DFT results

| crystal | space group | theory | remark | logarithmic volume derivative of the magnetic moment | hydrostatic bulk modulus [GPa] |
|---|---|---|---|---|---|
| LaFeAs₂ | Pmma, No. 51 | r²SCAN | - | 0.38 | 84.0 |
| TiFeSi₂ | Pbam, No. 55 | r²SCAN | - | 3.43 | 166 |
| CrIr3 | Pmmn | r²SCAN | - | 3.37 | 296 |
| Rh₈Al | I4/mmm, No. 139 | r²SCAN | - | 4.34 | 258 |
| YCu₃O₄ | Pm-3n, No. 223 | r²SCAN | - | 0.69 | 179 |
| CoP | Pnma | r²SCAN | - | 1.77 | 199 |
| Co₄CuGa₁₁ | P2/m, No. 10 | r²SCAN | - | 5.05 | 111 |
| SrTi₂F₁₁ | P-1, No. 2 | r²SCAN | - | -0.06 | 26.7 |
| PrCr₂B₆ | Immm, No. 71 | r²SCAN | 4f moments left out | 4.70 | 198 |
| Fe₂Rh₄InGa | P4/mmm, No. 123 | r²SCAN | - | 0.42 | 202 |
| La₅Bi₃ | P6₃/mcm, No. 193 | r2SCAN+rVV10 | - | 2.06 | 54.2 |
| Mn₃NiAs₄ | P2/m, No. 10 | r²SCAN | - | 0.98 | 61.3 |
| YScIn2 | Pmmm | r²SCAN | - | 0.41 | 66.0 |
| YNb₂Fe₉ | R-3m, No. 166 | r²SCAN | - | 1.06 | 150 |
| Nb₄MoS₁₀ | R3m, No. 160 | r2SCAN+rVV10 | - | 0.40 | 38.8 |
| MnNbPdSe₄ | Cm, No. 8 | r²SCAN | - | 0.20 | 42.8 |